First-principles data

- MgZnO2 in Cmmm, -0.5% biaxial strain in the (001) plane: PET-MAD-S 1.6 (machine-learned potential) strain energy per atom 0.242 meV atom⁻¹, ⟨σ_∥⟩ (tension positive) -0.639 GPa
- cubic MoNiAl2 in Fm-3m, ε_biax = +3% in the (001) plane: r2SCAN (remark: doubtful) strain energy per atom 16.58 meV atom⁻¹
- rhombohedral Sn3SeS5 in R3, ε = -2.25% along [11-20], all other strain components zero: rVV10 strain energy per atom 4.413 meV atom⁻¹, uniaxial stress (tension positive) -2.659 GPa
- rhombohedral ordered Sn0.5Ge0.5S0.25Se0.75 in R3m, ε = +1.5% along [11-20], all other strain components zero: PBEsol (remark: doubtful: it relaxed to a cell whose proportions differ from the given one's by over 8%) strain energy per atom 1.618 meV atom⁻¹, uniaxial stress (tension positive) 1.455 GPa
- rock-salt BaO, sheared by +4.5% between the [001] and [110] axes: r2SCAN strain energy per atom 4.657 meV atom⁻¹, shear stress component 1.554 GPa
- L12 TiCo3, ε_biax = -1.5% in the (001) plane: MACE-MPA-0 (machine-learned potential) strain energy per atom 2.869 meV atom⁻¹, ⟨σ_∥⟩ (tension positive) -2.820 GPa
- cubic perovskite CsCdCl3, ε_biax = +3% in the (001) plane: PBEsol+D3 strain energy per atom 9.906 meV atom⁻¹, ⟨σ_∥⟩ (tension positive) 1.970 GPa
- monoclinic SrGa4O7 in C2/c, under uniaxial strain of -0.75% in the [010] direction: CHGNet 0.3.0 (machine-learned potential) strain energy per atom 0.235 meV atom⁻¹, uniaxial stress (tension positive) -0.671 GPa
- HgBe3S2Se2 in Pmm2, +1.6% biaxial strain in the (001) plane, other dimensions held: LDA strain energy per atom 4.672 meV atom⁻¹, ⟨σ_∥⟩ (tension positive) 2.674 GPa
- monoclinic BiSbSTe2 in Cm, under uniaxial strain of -1% in the [010] direction: rVV10 strain energy per atom 0.548 meV atom⁻¹, uniaxial stress (tension positive) -0.552 GPa
- rhombohedral GeBi2Te4 in R-3m, under uniaxial strain of -3.6% in the [1-100] direction: r2SCAN+rVV10 strain energy per atom 8.028 meV atom⁻¹, uniaxial stress (tension positive) -2.160 GPa
- monoclinic ordered ZnSe0.6S0.2Te0.2 in Cm, (001)-plane biaxial strain: +2%, cell clamped out of plane: Stillinger-Weber (force field) strain energy per atom 9.990 meV atom⁻¹, ⟨σ_∥⟩ (tension positive) 3.304 GPa
- orthorhombic Cs2AgAs in Cmcm, ε_biax = +1.5% in the (001) plane: r2SCAN+D4 strain energy per atom 1.700 meV atom⁻¹, ⟨σ_∥⟩ (tension positive) 0.484 GPa
- monoclinic Sb2S3 in P21/c, ε_biax = +0.8% in the (010) plane: rVV10 strain energy per atom 0.688 meV atom⁻¹, ⟨σ_∥⟩ (tension positive) 0.516 GPa
- rhombohedral ordered Mg0.5Hg0.5S0.75Se0.25 in R3m, ε_biax = -2% in the (11-20) plane: r2SCAN strain energy per atom 5.125 meV atom⁻¹, ⟨σ_∥⟩ (tension positive) -1.620 GPa
- Ti in P6/mmm, -1.2% uniaxial strain along [1-100]: GFN1-xTB (tight binding) strain energy per atom 0.960 meV atom⁻¹, uniaxial stress (tension positive) -2.030 GPa
- trigonal Sc2AlF9 in P-3m1, (0001)-plane biaxial strain: -2.4%, cell clamped out of plane: PBEsol strain energy per atom 12.55 meV atom⁻¹, ⟨σ_∥⟩ (tension positive) -6.018 GPa
- Ag10InSn in C2/m, -1.5% biaxial strain in the (001) plane: PET-OMat-S (machine-learned potential) strain energy per atom 0.536 meV atom⁻¹, ⟨σ_∥⟩ (tension positive) -0.437 GPa
- TiO2-II in Pbcn, +2.4% uniaxial strain along [010]: PBEsol strain energy per atom 3.671 meV atom⁻¹, uniaxial stress (tension positive) 4.779 GPa
- monoclinic SnBr2 in C2/m, ε = +1.5% along [100], all other strain components zero: rVV10 strain energy per atom 0.552 meV atom⁻¹, uniaxial stress (tension positive) 0.367 GPa
- monoclinic YClBr2 in C2/m, ε_biax = +1.5% in the (001) plane: rVV10 strain energy per atom 1.544 meV atom⁻¹, ⟨σ_∥⟩ (tension positive) 0.536 GPa
- hexagonal Ti3Ir2NiAl3 in P-62m, ε_biax = +3% in the (0001) plane: MACE-MPA-0 (machine-learned potential) strain energy per atom 18.49 meV atom⁻¹, ⟨σ_∥⟩ (tension positive) 6.532 GPa
- open-framework Si (Si24) in Cmcm, +1% biaxial strain in the (010) plane, other dimensions held: EDIP (force field) strain energy per atom 2.561 meV atom⁻¹, ⟨σ_∥⟩ (tension positive) 1.818 GPa
- n = 2 Ruddlesden–Popper Sr3Ti2O7, ε_biax = -0.8% in the (001) plane: PBEsol strain energy per atom 1.632 meV atom⁻¹, ⟨σ_∥⟩ (tension positive) -2.614 GPa
- AgAlO2 in P63/mmc, +2.25% uniaxial strain along [1-100], other dimensions held: OFR2 strain energy per atom 4.750 meV atom⁻¹, uniaxial stress (tension positive) 6.258 GPa
- rhombohedral SnB2TiO6 in R-3, ε_biax = -1.6% in the (11-20) plane: r2SCAN+rVV10 strain energy per atom 4.270 meV atom⁻¹, ⟨σ_∥⟩ (tension positive) -3.964 GPa
- rhombohedral Ba3Sc4O9 in R-3, ε_biax = +3% in the (11-20) plane: r2SCAN+rVV10 strain energy per atom 21.57 meV atom⁻¹, ⟨σ_∥⟩ (tension positive) 7.717 GPa
- GaAlP2 in P-4m2, +1% biaxial strain in the (001) plane, other dimensions held: TPSS strain energy per atom 2.207 meV atom⁻¹, ⟨σ_∥⟩ (tension positive) 1.773 GPa
- β-HgS, (001)-plane biaxial strain: +3%, cell clamped out of plane: Stillinger-Weber (force field) strain energy per atom 20.06 meV atom⁻¹, ⟨σ_∥⟩ (tension positive) 4.038 GPa
- Na2CsNbO4 in I-42m, -3% biaxial strain in the (001) plane, other dimensions held: PET-OMAD-S (machine-learned potential) strain energy per atom 12.10 meV atom⁻¹, ⟨σ_∥⟩ (tension positive) -3.962 GPa
- tetragonal Ga2AlAs3 in I-4m2, ε_biax = +1% in the (001) plane: N12 strain energy per atom 1.426 meV atom⁻¹, ⟨σ_∥⟩ (tension positive) 1.133 GPa
- Pb4CdSTe4 in R3m, +3.6% shear strain between [11-20] and [1-100]: rev-vdW-DF2 strain energy per atom 2.116 meV atom⁻¹, shear stress component 0.563 GPa